formula  symmetry  system  functional  remark  IP [eV]
C16H14N2O4Pb  C2/c  (110) surface, ending in half a plane of H over H, from the bulk band edges  DFT-HSE06  -  5.6
potassium hexafluorogermanate  P-3m1, no. 164  (01-11)-oriented surface, outermost layer 2 F, subsurface F, from the bulk band edges  DFT-HSE06  -  10.7
nickel trifluoride  R-3, no. 148  (0001)-oriented surface, outermost layer half a plane of Ni, subsurface 3 F, from the bulk band edges  r2SCAN+U  The electron affinity lies outside the usual range, so it may be wrong  10.7
CuInSSe  I212121, no. 24  (011)-oriented surface, outermost layer Se, subsurface In, from the bulk band edges  DFT-r2SCAN  -  5.1
Mg5NiO6  C2/m, no. 12  (10-1)-oriented surface, outermost layer Mg5NiO6, subsurface Mg5NiO6, from the bulk band edges  r2SCAN+U  -  5.2
CuLaSeTe  P21/c, no. 14  (112)-oriented surface, outermost layer La2CuTeSe, subsurface Se, from the bulk band edges  DFT-HSE06  -  4.6
Ba2S3Zn  Pnma, no. 62  (101)-oriented surface, outermost layer half a plane of Zn, subsurface 2 S, from the bulk band edges  r2SCAN+rVV10  -  5.4
CrCu2S4  P-42m, no. 111  (001)-oriented surface, outermost layer 2 S, subsurface Cu2Cr, from the bulk band edges  r2SCAN+rVV10  -  5.6
monoclinic hafnium oxide  P21/c, no. 14  (10-1)-oriented surface, outermost layer O, subsurface Hf, from the bulk band edges  DFT-r2SCAN  -  6.8
Ag2HgSiTe4  I-42m, no. 121  (112)-oriented surface, outermost layer 2 Te, subsurface Te, from the bulk band edges  DFT-HSE06  -  5.5
AgCaGe2O6  C2/c, no. 15  (110)-oriented surface, outermost layer O, subsurface Ca, from the bulk band edges  DFT-HSE06  -  7.1
AuBiCaSr  F-43m, no. 216  (111)-oriented surface, outermost layer half a plane of Au, subsurface Ca, from the bulk band edges  DFT-HSE06  -  3.2
ordered GaAs0.25P0.75  P-43m, no. 215  (100)-oriented surface, outermost layer half a plane of AsP, subsurface 2 Ga, from the bulk band edges  DFT-HSE06  -  5.7
Ca2Al(SO4)2ClF2·4H2O  I4/m, no. 87  (100)-oriented surface, outermost layer O, subsurface O2H2, from the bulk band edges  DFT-HSE06  -  8.6
aluminum vanadate  C2/m, no. 12  (010)-oriented surface, outermost layer AlVO4, subsurface AlVO4, from the bulk band edges  DFT-HSE06  -  8.3
half-Heusler BiNiSc  -  (111)-oriented surface, outermost layer Bi, subsurface Ni, from the bulk band edges  DFT-HSE06  -  4.6